Relaxed structures from a DFT study of these cases:
- a Si vacancy with added 4 H near the interface of HfSiO4 on Si(001)
- a Si vacancy near the interface of HfSiO4 on Si(001)

They can include metastable forms and reference structures, such as a clean host or a free molecule. Learned potentials proposed many of the starting structures, and made any amorphous part.

A periodic cell (H8Hf19O88Si122, charge +2), relaxed in r2SCAN:
237
Lattice="10.8885 0 0 0 10.8885 0 -1.2979 0.0441 32.6726" pbc="T T T"
O 1.202 3.953 0.041
O 9.24 1.449 0.126
O 3.601 6.835 0.068
Si 0.252 5.245 0.416
Si 4.832 5.788 0.405
Si 5.63 10.262 0.409
Si 8.099 2.523 0.604
Si 7.438 8.666 0.576
Si 10.347 0.368 0.662
Si 2.281 2.899 0.708
Si 2.55 7.944 0.693
Si 6.48 1.253 1.732
Si 9.332 4.202 1.696
Si 6.46 6.893 1.752
Si 3.844 9.548 1.818
Si 9.186 9.584 1.845
Si 3.845 4.164 1.867
Si 1.042 1.434 2.014
Si 1.105 6.74 2.031
Si 5.192 2.7 3.115
Si 7.891 5.509 3.051
Si 2.467 0.013 3.193
Si 7.853 0.042 3.244
Si 5.128 8.169 3.236
Si 10.558 8.19 3.185
Si 10.577 2.87 3.253
Si 2.507 5.441 3.35
Si 3.815 1.392 4.533
Si 6.574 4.096 4.451
Si 9.201 6.824 4.524
Si 1.087 9.534 4.525
Si 9.233 1.434 4.554
Si 1.089 4.107 4.646
Si 3.837 6.839 4.646
Si 6.508 9.535 4.573
Si 5.15 0.029 5.921
Si 10.618 0.043 5.879
Si 2.451 2.716 5.948
Si 7.885 2.78 5.918
Si 5.231 5.445 5.899
Si 10.581 5.498 5.929
Si 2.433 8.207 5.943
Si 7.866 8.175 5.928
Si 6.537 1.381 7.245
Si 3.842 4.103 7.237
Si 9.262 9.55 7.225
Si 1.088 1.353 7.292
Si 9.254 4.111 7.294
Si 1.079 6.835 7.269
Si 6.551 6.795 7.305
Si 3.803 9.557 7.297
Si 5.187 2.755 8.604
Si 2.466 5.467 8.604
Si -0.282 8.203 8.613
Si 7.897 10.897 8.607
Si 2.44 0.017 8.687
Si -0.271 2.736 8.658
Si 7.905 5.455 8.698
Si 5.168 8.177 8.658
Si 3.845 1.419 9.959
Si 9.238 1.35 9.984
Si 1.134 4.105 9.973
Si 6.529 4.056 10.013
Si 3.803 6.804 10.001
Si 9.29 6.847 9.994
Si 1.071 9.506 10.003
Si 6.56 9.537 9.989
Si 5.204 0.076 11.312
Si -0.217 5.48 11.34
Si 7.872 2.675 11.395
Si 2.511 2.779 11.367
Si 5.155 5.423 11.367
Si 2.417 8.147 11.382
Si 7.925 8.181 11.384
Si -0.305 10.875 11.36
Si 1.131 1.355 12.592
Si 9.314 4.065 12.606
Si 6.639 6.679 12.648
Si 3.771 9.643 12.564
Si 6.506 1.337 12.82
Si 3.848 4.107 12.814
Si 1.103 6.78 12.8
Si 9.248 9.536 12.781
H 4.69 8.86 13.407
H 5.887 7.447 13.66
Si -0.199 2.724 13.92
Si 2.454 0.048 14.002
Si 7.954 5.317 14.02
Si -0.292 8.149 14.147
Si 5.178 2.734 14.234
Si 2.458 5.431 14.231
Si 7.876 10.864 14.216
H 4.266 7.708 14.667
H 5.711 8.954 14.925
Si 9.341 1.436 15.263
Si 1.063 3.992 15.405
Si 9.113 6.804 15.395
Si 1.173 9.541 15.365
Si 3.701 1.374 15.491
Si 6.64 4.066 15.547
Si 3.743 6.776 15.695
Si 6.669 9.611 15.858
Si -0.13 0.152 16.58
Si -0.467 5.301 16.606
Si 5.659 5.874 16.698
Si 8.391 2.948 16.807
Si 2.016 2.407 16.911
Si 7.367 7.543 16.906
Si 2.713 8.547 16.887
Si 4.927 10.822 16.888
O 9.388 4.193 17.234
O 0.915 1.219 17.304
O 3.873 9.643 17.478
H 9.984 10.298 17.603
O 0.344 6.205 17.665
O 8.236 2.01 18.088
H 5.345 5.476 18.093
O 5.306 0.883 18.159
O 1.987 8.34 18.326
O 2.343 2.948 18.387
O 7.675 7.48 18.499
Hf 0.556 7.185 19.345
O 3.117 0.649 19.661
Si 4.747 1.023 19.666
O 9.888 8.581 19.79
O -0.313 0.445 19.857
Hf 8.832 1.711 19.987
O 9.812 5.889 20.014
O 4.136 7.761 20.032
Hf 3.153 9.445 20.019
Hf 1.506 2.121 20.068
O -0.126 3.271 20.168
O 7.49 0.388 20.311
O 5.062 2.468 20.28
O 4.341 5.069 20.252
O 1.954 6.263 20.286
O 8.31 3.639 20.423
Hf 8.229 7.286 20.406
O 1.234 9.175 20.465
O 5.175 10.555 20.508
Si -0.258 9.843 20.558
Si 9.692 4.393 20.733
Si 3.522 6.401 20.711
Si 4.235 3.661 21.045
O 2.686 3.226 21.128
O 7.573 8.989 21.282
Si 6.604 10.368 21.467
O 7.033 6.226 21.672
O 1.375 0.965 21.923
O 9.313 1.681 22.112
O 3.158 9.789 22.112
O -0.683 9.936 22.108
O 9.919 4.735 22.308
O 3.612 6.631 22.286
O 9.287 7.367 22.349
O 4.886 3.923 22.533
O 5.721 9.252 22.628
O 6.902 0.581 22.668
Si 2.655 0.328 22.772
O 3.824 1.388 22.929
Si 8.004 1.683 23.136
Si 9.651 6.046 23.236
Hf 7.337 8.014 23.223
Hf -0.202 0.413 23.359
O 7.324 3.126 23.38
Hf 6.547 5.047 23.362
Hf 4.132 8.196 23.373
O 5.725 6.974 23.928
O 2.077 8.011 24.043
O 8.241 5.933 24.074
O 1.834 0.048 24.15
Hf 4.562 2.704 24.229
O 0.042 6.195 24.181
O 8.894 1.017 24.365
O 7.821 9.167 24.67
Si 1.337 6.829 24.893
O 5.657 1.31 25.027
O -0.25 10.032 24.978
O 5.612 4.398 25.18
O 2.442 5.676 25.21
O 3.964 9.246 25.182
O 2.993 3.121 25.345
Hf 1.732 9.438 25.755
Hf 8.843 10.338 25.818
Si 2.511 4.405 26.211
O 0.953 7.68 26.217
Si 5.896 1.113 26.592
Si 4.529 9.288 26.703
O 7.435 0.703 26.925
O -1.065 1.19 26.948
O 1.047 4.301 26.926
O 5.652 8.182 27.071
O 5.056 10.745 27.111
Hf 5.701 4.442 27.227
O 5.61 2.513 27.308
O 1.184 10.618 27.259
O 8.957 9.181 27.412
O 3.569 4.627 27.453
O 3.155 9.108 27.53
O 7.616 4.739 27.737
Si 0.195 0.794 27.824
O 1.126 2.035 28.382
O 5.174 6.163 28.644
Si 5.79 7.669 28.63
Hf 8.393 1.125 28.683
Hf 0.587 4.11 28.771
O 9.557 3.231 28.887
Si 8.452 8.913 28.913
O 3.536 0.866 29.048
Si 8.637 4.625 28.985
O 7.37 7.697 29.02
O -0.931 5.637 29.05
O -0.608 0.339 29.194
O 5.242 3.83 29.535
O 7.826 10.293 29.473
Si 2.308 1.716 29.562
O 1.611 5.736 29.628
O 4.891 8.586 29.592
Hf 3.333 9.797 29.637
Hf 3.663 5.064 29.677
O 7.162 2.097 29.797
O -1.097 8.536 29.817
O 2.397 3.327 29.889
O 1.601 8.782 29.913
O 7.715 4.58 30.331
Si 6.537 3.43 30.421
Hf 0.169 7.039 30.36
O 1.577 0.681 30.59
Hf 0.192 10.118 30.717
O 3.84 10.287 31.546
O 3.983 5.4 31.573
O -0.958 6.126 31.702
H 6.575 8.304 31.886
O 6.097 3.225 31.959
O 0.397 8.441 32.046
O -1.037 10.805 32.039
H 1.686 2.229 32.299

A periodic cell (H8Hf19O88Si122), relaxed in r2SCAN:
237
Lattice="10.8885 0 0 0 10.8885 0 -1.2979 0.0441 32.6726" pbc="T T T"
O 1.22 3.939 0.036
O 9.251 1.428 0.118
O 3.602 6.816 0.053
Si 0.261 5.221 0.435
Si 4.835 5.773 0.419
Si 5.639 10.248 0.421
Si 8.111 2.5 0.615
Si 7.444 8.651 0.594
Si 10.355 0.348 0.67
Si 2.293 2.884 0.721
Si 2.559 7.924 0.705
Si 6.491 1.235 1.746
Si 9.34 4.18 1.706
Si 6.467 6.872 1.764
Si 3.853 9.532 1.824
Si 3.856 4.148 1.881
Si 9.199 9.566 1.857
Si 1.054 1.413 2.016
Si 1.115 6.722 2.039
Si 5.202 2.683 3.127
Si 7.902 5.487 3.06
Si 5.137 8.151 3.245
Si 10.57 8.17 3.197
Si 2.479 10.885 3.201
Si 7.867 0.021 3.256
Si 10.593 2.845 3.261
Si 2.518 5.425 3.362
Si 6.579 4.084 4.469
Si 9.204 6.812 4.539
Si 1.095 9.523 4.54
Si 3.818 1.381 4.55
Si 9.24 1.422 4.571
Si 6.509 9.525 4.59
Si 1.091 4.096 4.658
Si 3.839 6.83 4.662
Si 5.157 0.015 5.929
Si 10.628 0.03 5.886
Si 7.895 2.765 5.925
Si 5.235 5.433 5.905
Si 10.589 5.482 5.934
Si 7.872 8.161 5.933
Si 2.455 2.704 5.954
Si 2.441 8.195 5.955
Si 9.261 9.545 7.239
Si 1.087 1.35 7.311
Si 6.537 1.378 7.262
Si 3.839 4.099 7.252
Si 9.254 4.107 7.311
Si 1.075 6.828 7.285
Si 6.546 6.792 7.322
Si 3.801 9.555 7.318
Si 5.191 2.749 8.603
Si 2.464 5.457 8.606
Si -0.281 8.195 8.614
Si 7.901 10.892 8.608
Si 2.442 0.011 8.693
Si -0.271 2.731 8.662
Si 7.905 5.449 8.699
Si 5.168 8.171 8.662
Si 3.84 1.431 9.97
Si 9.23 1.353 10.001
Si 1.125 4.108 9.991
Si 6.521 4.061 10.026
Si 3.79 6.804 10.013
Si 9.282 6.849 10.008
Si 1.054 9.512 10.015
Si 6.556 9.542 10.002
Si 5.204 0.081 11.303
Si -0.228 5.481 11.34
Si 7.864 2.678 11.394
Si 2.511 2.777 11.361
Si 5.148 5.425 11.364
Si 2.406 8.145 11.374
Si 7.921 8.185 11.384
Si -0.307 10.877 11.359
Si 1.136 1.353 12.604
Si 9.312 4.06 12.622
Si 3.774 9.638 12.554
Si 6.637 6.676 12.653
Si 6.499 1.341 12.832
Si 3.839 4.111 12.823
Si 1.087 6.787 12.812
Si 9.243 9.545 12.797
H 4.717 8.843 13.354
H 5.885 7.452 13.657
Si -0.191 2.716 13.903
Si 2.467 0.035 13.987
Si 7.947 5.318 14.012
Si -0.3 8.158 14.148
Si 5.17 2.736 14.228
Si 2.444 5.427 14.216
Si 7.876 10.873 14.215
H 4.245 7.726 14.645
H 5.683 8.974 14.937
Si 9.342 1.455 15.275
Si 1.044 3.996 15.414
Si 9.106 6.803 15.407
Si 1.172 9.558 15.376
Si 3.692 1.365 15.499
Si 6.63 4.069 15.551
Si 3.737 6.784 15.671
Si 6.655 9.621 15.866
Si -0.118 0.179 16.584
Si -0.488 5.294 16.584
Si 5.653 5.893 16.673
Si 8.374 2.964 16.788
Si 2.02 2.419 16.887
Si 7.357 7.553 16.882
Si 2.715 8.543 16.862
Si 4.918 10.822 16.882
O 9.367 4.204 17.259
O 0.914 1.242 17.364
O 3.861 9.644 17.532
H 9.992 10.311 17.596
O 0.334 6.181 17.672
O 8.216 2.027 18.086
H 5.328 5.516 18.072
O 5.3 0.894 18.156
O 2.006 8.302 18.319
O 2.364 2.965 18.373
O 7.659 7.482 18.494
Hf 0.552 7.17 19.319
O 3.115 0.649 19.666
Si 4.743 1.022 19.657
O -0.326 0.447 19.847
O 9.889 8.57 19.782
Hf 3.152 9.429 19.925
Hf 8.822 1.719 19.954
Hf 1.495 2.108 19.995
O 9.798 5.884 20.015
O -0.142 3.262 20.149
O 4.13 7.749 20.072
O 7.495 0.382 20.301
O 5.06 2.458 20.292
O 4.319 5.058 20.258
O 1.933 6.256 20.302
O 8.297 3.636 20.439
Hf 8.225 7.283 20.373
O 1.24 9.2 20.424
Si -0.257 9.843 20.533
O 5.178 10.547 20.49
Si 9.685 4.386 20.724
Si 3.5 6.386 20.725
Si 4.207 3.644 21.037
O 2.664 3.199 21.105
O 7.57 8.982 21.269
Si 6.603 10.363 21.444
O 7.026 6.222 21.665
O 1.362 0.959 21.906
O 9.311 1.675 22.109
O 3.157 9.776 22.079
O -0.68 9.922 22.088
O 9.922 4.727 22.301
O 3.594 6.597 22.305
O 9.276 7.361 22.353
O 4.861 3.912 22.529
O 5.72 9.247 22.614
Si 2.646 0.311 22.735
O 6.897 0.569 22.655
O 3.813 1.373 22.926
Si 7.997 1.675 23.123
Si 9.639 6.034 23.228
Hf 7.327 8.007 23.201
Hf -0.206 0.409 23.326
Hf 6.53 5.047 23.339
Hf 4.113 8.201 23.333
O 7.3 3.11 23.371
O 5.715 6.968 23.907
O 2.062 7.999 24.028
O 8.23 5.905 24.066
O 1.833 10.914 24.121
Hf 4.564 2.686 24.214
O 0.03 6.18 24.18
O 8.882 1.007 24.356
O 7.822 9.145 24.665
Si 1.325 6.82 24.884
O 5.659 1.292 25.02
O -0.253 10.028 24.962
O 5.609 4.387 25.179
O 2.428 5.668 25.211
O 3.96 9.221 25.166
O 2.996 3.114 25.335
Hf 1.729 9.432 25.73
Hf 8.844 10.328 25.799
Si 2.514 4.394 26.208
O 0.943 7.678 26.204
Si 5.896 1.093 26.584
Si 4.521 9.263 26.69
O 7.436 0.689 26.922
O -1.063 1.18 26.948
O 1.053 4.28 26.93
O 5.645 8.155 27.056
O 5.06 10.719 27.095
Hf 5.7 4.42 27.219
O 1.195 10.624 27.228
O 5.599 2.491 27.301
O 3.574 4.617 27.446
O 8.969 9.176 27.403
O 3.151 9.093 27.519
O 7.621 4.709 27.73
Si 0.2 0.779 27.817
O 1.127 2.018 28.388
O 5.185 6.142 28.643
Si 5.796 7.649 28.616
Hf 8.401 1.1 28.68
Hf 0.592 4.094 28.777
O 9.562 3.205 28.889
Si 8.466 8.893 28.903
O 3.538 0.85 29.044
Si 8.641 4.599 28.982
O -0.929 5.611 29.048
O 7.38 7.677 28.993
O -0.596 0.307 29.183
O 5.244 3.807 29.536
O 7.833 10.268 29.467
Si 2.31 1.697 29.565
O 1.615 5.716 29.632
O 4.903 8.569 29.578
Hf 3.672 5.047 29.69
Hf 3.346 9.782 29.651
O 7.164 2.077 29.779
O -1.089 8.51 29.812
O 2.404 3.309 29.887
O 1.617 8.771 29.915
O 7.716 4.556 30.324
Si 6.54 3.404 30.423
Hf 0.175 7.017 30.384
O 1.581 0.664 30.593
Hf 0.198 10.097 30.727
O 3.857 10.27 31.544
O 3.984 5.384 31.576
O -0.952 6.098 31.706
H 6.573 8.294 31.897
O 6.107 3.193 31.957
O 0.403 8.421 32.046
O -1.04 10.789 32.029
H 1.704 2.224 32.307

A periodic cell (H8Hf19O88Si122), relaxed in r2SCAN:
237
Lattice="10.8885 0 0 0 10.8885 0 -1.2979 0.0441 32.6726" pbc="T T T"
O 1.215 3.939 0.035
O 9.247 1.428 0.114
O 3.597 6.816 0.05
Si 0.259 5.224 0.43
Si 4.832 5.774 0.415
Si 5.636 10.247 0.423
Si 8.109 2.501 0.609
Si 7.44 8.648 0.594
Si 10.353 0.348 0.664
Si 2.288 2.884 0.719
Si 2.556 7.926 0.702
Si 6.489 1.236 1.742
Si 9.338 4.179 1.704
Si 6.461 6.87 1.765
Si 3.85 9.528 1.826
Si 3.853 4.148 1.877
Si 9.197 9.565 1.853
Si 1.049 1.412 2.015
Si 1.113 6.724 2.036
Si 5.198 2.682 3.124
Si 7.897 5.483 3.058
Si 5.13 8.144 3.248
Si 10.565 8.169 3.194
Si 2.473 10.882 3.199
Si 7.863 0.019 3.252
Si 10.587 2.842 3.26
Si 2.514 5.423 3.358
Si 3.813 1.378 4.546
Si 6.574 4.079 4.469
Si 9.199 6.81 4.535
Si 1.089 9.519 4.54
Si 9.235 1.418 4.572
Si 6.504 9.522 4.586
Si 1.088 4.094 4.654
Si 3.834 6.82 4.669
Si 5.151 0.011 5.924
Si 10.622 0.024 5.889
Si 2.45 2.701 5.95
Si 7.887 2.759 5.926
Si 5.23 5.419 5.913
Si 10.584 5.479 5.928
Si 7.865 8.157 5.928
Si 2.433 8.19 5.955
Si 9.249 9.539 7.238
Si 1.085 1.348 7.308
Si 6.528 1.37 7.262
Si 3.834 4.08 7.263
Si 9.252 4.104 7.305
Si 1.063 6.826 7.284
Si 6.544 6.787 7.32
Si 3.797 9.551 7.315
Si 5.178 2.718 8.622
Si 2.457 5.455 8.599
Si -0.3 8.187 8.616
Si 7.891 10.886 8.609
Si -0.274 2.729 8.657
Si 7.905 5.443 8.695
Si 5.165 8.167 8.658
Si 2.438 10.896 8.691
Si 3.839 1.386 10.009
Si 9.223 1.354 9.992
Si 1.128 4.103 9.985
Si 6.518 4.053 10.012
Si 3.782 6.804 10.003
Si 9.274 6.837 10.021
Si 1.039 9.515 10
Si 6.554 9.529 10.008
Si 5.146 5.421 11.339
Si -0.219 5.473 11.343
Si -0.315 10.882 11.35
Si 5.202 0.018 11.361
Si 7.858 2.678 11.384
Si 2.511 2.776 11.36
Si 2.387 8.151 11.351
Si 7.907 8.177 11.397
Si 1.111 1.377 12.595
Si 9.299 4.066 12.611
Si 3.729 9.59 12.614
Si 6.595 6.678 12.661
Si 6.501 1.341 12.83
Si 3.852 4.115 12.808
Si 1.101 6.796 12.802
Si 9.243 9.547 12.787
H 4.461 8.705 13.544
H 5.788 7.411 13.664
Si -0.208 2.733 13.903
Si 2.445 0.074 13.976
Si 7.941 5.336 13.994
Si -0.284 8.171 14.132
Si 5.18 2.747 14.22
Si 2.499 5.469 14.194
Si 7.874 10.872 14.203
H 5.629 8.954 14.966
Si 9.343 1.444 15.272
Si 1.061 4.032 15.375
Si 9.114 6.822 15.375
Si 1.189 9.572 15.36
Si 3.693 1.389 15.488
Si 6.653 4.075 15.536
Si 6.637 9.626 15.843
Si 3.53 6.452 16.124
Si -0.105 0.182 16.578
Si -0.48 5.32 16.555
Si 5.736 5.902 16.692
Si 8.393 2.97 16.774
Si 2.742 8.579 16.848
Si 2.02 2.452 16.866
Si 7.392 7.589 16.861
Si 4.931 10.855 16.871
O 9.397 4.208 17.227
H 2.849 5.656 17.192
O 0.918 1.267 17.334
O 3.883 9.673 17.519
O 0.29 6.243 17.65
H 10.017 10.322 17.605
O 5.313 0.926 18.144
O 8.227 2.055 18.086
H 5.587 5.507 18.119
O 1.982 8.392 18.297
O 2.355 2.992 18.358
O 7.696 7.531 18.473
Hf 0.553 7.219 19.294
Si 4.753 1.055 19.645
O 3.123 0.684 19.65
O -0.311 0.483 19.845
O 9.895 8.612 19.78
Hf 3.151 9.468 19.916
Hf 8.833 1.755 19.954
Hf 1.501 2.144 19.989
O 9.808 5.921 20.009
O 4.134 7.785 20.017
O -0.135 3.296 20.145
O 4.33 5.092 20.236
O 7.505 0.418 20.298
O 5.067 2.494 20.278
O 1.944 6.291 20.251
O 8.305 3.672 20.433
Hf 8.235 7.319 20.36
O 1.247 9.227 20.436
Si -0.247 9.879 20.534
O 5.186 10.583 20.481
Si 9.694 4.424 20.717
Si 3.508 6.425 20.682
Si 4.216 3.682 21.022
O 2.673 3.236 21.092
O 7.574 9.014 21.259
Si 6.61 10.396 21.435
O 7.035 6.254 21.653
O 1.371 0.994 21.902
O 9.317 1.712 22.109
O 3.166 9.81 22.071
O -0.677 9.961 22.087
O 9.93 4.761 22.295
O 3.596 6.651 22.261
O 9.281 7.396 22.345
O 4.867 3.95 22.515
O 5.724 9.277 22.604
Si 2.655 0.344 22.729
O 6.905 0.596 22.651
O 3.823 1.405 22.916
Si 8.002 1.702 23.12
Si 9.644 6.069 23.22
Hf 7.33 8.036 23.188
Hf -0.197 0.444 23.325
Hf 6.537 5.079 23.325
Hf 4.116 8.231 23.321
O 7.296 3.135 23.367
O 5.715 6.993 23.89
O 2.069 8.022 24.021
O 1.843 0.055 24.116
O 8.234 5.938 24.056
Hf 4.583 2.715 24.202
O 0.032 6.212 24.176
O 8.888 1.034 24.354
O 7.827 9.17 24.656
Si 1.331 6.845 24.879
O 5.667 1.314 25.012
O -0.244 10.056 24.956
O 5.619 4.418 25.171
O 2.431 5.689 25.204
O 3.965 9.245 25.161
O 3.012 3.14 25.322
Hf 1.738 9.457 25.723
Hf 8.85 10.349 25.792
Si 2.522 4.413 26.199
O 0.952 7.703 26.199
Si 5.902 1.115 26.576
Si 4.528 9.285 26.685
O 7.442 0.71 26.915
O -1.056 1.196 26.945
O 1.062 4.293 26.922
O 5.65 8.174 27.05
O 5.068 10.741 27.087
Hf 5.707 4.443 27.21
O 1.201 10.639 27.227
O 5.605 2.513 27.292
O 3.58 4.636 27.439
O 8.975 9.196 27.395
O 3.158 9.114 27.516
O 7.627 4.725 27.727
Si 0.205 0.793 27.816
O 1.133 2.031 28.385
O 5.19 6.159 28.637
Si 5.801 7.666 28.61
Hf 8.406 1.113 28.675
Hf 0.598 4.107 28.769
O 9.568 3.219 28.884
Si 8.472 8.907 28.895
O 3.546 0.864 29.045
Si 8.646 4.612 28.979
O -0.924 5.624 29.043
O 7.385 7.692 28.984
O -0.592 0.32 29.181
O 5.249 3.823 29.531
O 7.838 10.281 29.462
Si 2.317 1.71 29.562
O 1.619 5.729 29.626
O 4.909 8.585 29.574
Hf 3.349 9.795 29.648
Hf 3.677 5.06 29.684
O 7.167 2.09 29.773
O -1.083 8.521 29.804
O 2.409 3.322 29.883
O 1.621 8.78 29.912
O 7.721 4.567 30.321
Si 6.544 3.416 30.418
Hf 0.178 7.026 30.38
O 1.586 0.673 30.587
Hf 0.202 10.107 30.723
O 3.854 10.273 31.546
O 3.985 5.392 31.572
O -0.947 6.102 31.702
H 6.566 8.289 31.898
O 6.11 3.2 31.952
O 0.404 8.428 32.042
O -1.038 10.793 32.025
H 1.697 2.223 32.304

A periodic cell (H8Hf19O88Si122, charge +1, net moment 1 μB), relaxed in r2SCAN:
237
Lattice="10.8885 0 0 0 10.8885 0 -1.2979 0.0441 32.6726" pbc="T T T"
O 1.221 3.935 0.044
O 9.255 1.428 0.127
O 3.611 6.815 0.067
Si 0.266 5.221 0.432
Si 4.843 5.77 0.42
Si 5.645 10.245 0.423
Si 8.115 2.5 0.616
Si 7.451 8.648 0.592
Si 10.361 0.347 0.672
Si 2.297 2.881 0.72
Si 2.564 7.924 0.706
Si 6.496 1.233 1.746
Si 9.346 4.179 1.707
Si 6.473 6.871 1.765
Si 3.859 9.529 1.827
Si 3.86 4.145 1.88
Si 9.203 9.564 1.858
Si 1.058 1.412 2.02
Si 1.12 6.72 2.041
Si 5.207 2.68 3.127
Si 7.907 5.486 3.061
Si 5.143 8.148 3.246
Si 10.574 8.168 3.197
Si 2.484 10.882 3.202
Si 7.871 0.019 3.257
Si 10.596 2.845 3.263
Si 2.522 5.421 3.363
Si 3.824 1.378 4.548
Si 6.584 4.08 4.465
Si 9.21 6.809 4.537
Si 1.099 9.519 4.538
Si 9.244 1.419 4.569
Si 6.515 9.521 4.588
Si 1.097 4.093 4.658
Si 3.845 6.826 4.66
Si 5.162 0.011 5.931
Si 10.631 0.026 5.888
Si 7.897 2.762 5.927
Si 5.241 5.428 5.907
Si 10.593 5.48 5.938
Si 7.877 8.158 5.936
Si 2.461 2.701 5.957
Si 2.445 8.191 5.955
Si 9.266 9.54 7.238
Si 1.092 1.345 7.307
Si 6.541 1.373 7.26
Si 3.846 4.095 7.25
Si 9.258 4.103 7.309
Si 1.081 6.825 7.284
Si 6.552 6.787 7.319
Si 3.807 9.55 7.314
Si 5.194 2.744 8.61
Si 2.471 5.455 8.612
Si -0.276 8.191 8.622
Si 7.904 10.887 8.614
Si -0.266 2.726 8.667
Si 7.91 5.444 8.705
Si 5.173 8.166 8.667
Si 2.447 10.895 8.697
Si 9.236 1.347 9.999
Si 3.845 1.421 9.972
Si 1.133 4.101 9.988
Si 6.528 4.054 10.025
Si 3.8 6.799 10.014
Si 9.287 6.843 10.008
Si 1.066 9.505 10.016
Si 6.561 9.534 10.002
Si 5.207 0.074 11.315
Si -0.219 5.475 11.347
Si 7.872 2.671 11.402
Si 2.514 2.773 11.372
Si 5.156 5.418 11.373
Si 2.416 8.141 11.386
Si 7.926 8.178 11.392
Si -0.303 10.87 11.367
Si 1.135 1.351 12.605
Si 9.315 4.059 12.62
Si 3.775 9.637 12.567
Si 6.64 6.674 12.659
Si 6.505 1.334 12.833
Si 3.847 4.104 12.826
Si 1.098 6.779 12.812
Si 9.248 9.536 12.796
H 4.708 8.857 13.395
H 5.885 7.443 13.667
Si -0.192 2.717 13.921
Si 2.462 0.038 14.003
Si 7.954 5.313 14.025
Si 5.178 2.73 14.24
Si 2.455 5.425 14.231
Si -0.292 8.148 14.155
Si 7.88 10.864 14.223
H 4.252 7.72 14.662
H 5.704 8.957 14.94
Si 9.344 1.441 15.276
Si 1.058 3.99 15.418
Si 9.113 6.799 15.408
Si 1.176 9.544 15.378
Si 3.7 1.365 15.502
Si 6.638 4.063 15.558
Si 3.743 6.778 15.689
Si 6.667 9.611 15.871
Si -0.122 0.16 16.587
Si -0.473 5.294 16.603
Si 5.66 5.881 16.692
Si 8.387 2.951 16.806
Si 2.022 2.407 16.907
Si 7.368 7.544 16.903
Si 2.717 8.54 16.883
Si 4.925 10.816 16.893
O 0.918 1.224 17.337
O 9.382 4.194 17.253
O 3.87 9.639 17.514
H 9.99 10.3 17.606
O 0.344 6.189 17.676
O 8.233 2.014 18.096
H 5.338 5.494 18.088
O 5.308 0.882 18.165
O 2 8.317 18.332
O 2.358 2.948 18.389
O 7.674 7.474 18.505
Hf 0.56 7.171 19.342
O 3.122 0.643 19.672
Si 4.752 1.016 19.67
O 9.895 8.569 19.794
O -0.311 0.439 19.86
Hf 8.835 1.708 19.979
Hf 1.508 2.11 20.044
O 9.811 5.88 20.022
Hf 3.157 9.431 19.981
O 4.14 7.749 20.058
O -0.127 3.26 20.167
O 7.5 0.378 20.313
O 5.069 2.457 20.293
O 4.339 5.057 20.263
O 1.952 6.252 20.3
O 8.31 3.63 20.439
Hf 8.233 7.278 20.398
O 1.243 9.177 20.456
O 5.183 10.545 20.506
Si -0.25 9.836 20.555
Si 9.694 4.383 20.737
Si 3.519 6.387 20.725
Si 4.23 3.646 21.049
O 2.683 3.208 21.126
O 7.578 8.979 21.284
Si 6.61 10.359 21.463
O 7.037 6.217 21.677
O 1.377 0.956 21.923
O 9.32 1.671 22.118
O 3.165 9.776 22.102
O -0.675 9.923 22.107
O 9.927 4.724 22.313
O 3.61 6.608 22.302
O 9.288 7.357 22.357
O 4.882 3.911 22.539
O 5.728 9.243 22.629
O 6.907 0.57 22.668
Si 2.659 0.313 22.762
O 3.826 1.374 22.935
Si 8.009 1.672 23.137
Si 9.652 6.034 23.24
Hf 7.339 8.004 23.22
Hf -0.196 0.404 23.352
O 7.322 3.112 23.383
Hf 6.547 5.04 23.36
Hf 4.13 8.192 23.361
O 5.728 6.965 23.925
O 2.077 7.998 24.043
O 8.243 5.915 24.079
O 1.842 10.918 24.144
Hf 4.57 2.689 24.23
O 0.044 6.181 24.187
O 8.896 1.005 24.368
O 7.829 9.151 24.674
Si 1.339 6.817 24.896
O 5.666 1.295 25.03
O -0.243 10.023 24.978
O 5.618 4.386 25.187
O 2.442 5.665 25.218
O 3.971 9.226 25.182
O 3.001 3.11 25.348
Hf 1.74 9.428 25.752
Hf 8.852 10.326 25.817
Si 2.519 4.392 26.218
O 0.956 7.672 26.218
Si 5.904 1.096 26.595
Si 4.533 9.267 26.704
O 7.444 0.69 26.93
O 1.057 4.284 26.936
O -1.056 1.177 26.955
O 5.656 8.159 27.071
O 5.069 10.723 27.108
Hf 5.708 4.424 27.232
O 5.611 2.495 27.311
O 1.196 10.611 27.253
O 8.97 9.171 27.414
O 3.579 4.614 27.456
O 3.16 9.094 27.531
O 7.626 4.716 27.741
Si 0.205 0.778 27.829
O 1.136 2.018 28.391
Si 5.8 7.651 28.631
Hf 8.404 1.105 28.69
O 5.187 6.145 28.651
Hf 0.598 4.094 28.782
O 9.568 3.21 28.895
Si 8.467 8.895 28.916
O 3.548 0.851 29.05
Si 8.647 4.604 28.991
O 7.382 7.679 29.014
O -0.922 5.616 29.056
O -0.594 0.316 29.197
O 5.251 3.811 29.541
O 7.837 10.272 29.477
Si 2.319 1.698 29.568
O 1.621 5.717 29.639
O 4.904 8.57 29.592
Hf 3.675 5.047 29.692
Hf 3.346 9.783 29.653
O 7.17 2.079 29.795
O -1.085 8.515 29.821
O 2.409 3.309 29.894
O 1.618 8.766 29.921
O 7.723 4.559 30.335
Si 6.547 3.409 30.43
Hf 0.18 7.019 30.38
O 1.591 0.659 30.594
Hf 0.203 10.097 30.729
O 3.993 5.381 31.582
O 3.858 10.271 31.552
O -0.946 6.102 31.711
H 6.584 8.288 31.899
O 6.11 3.2 31.965
O -1.029 10.787 32.04
O 0.41 8.421 32.053
H 1.705 2.216 32.308
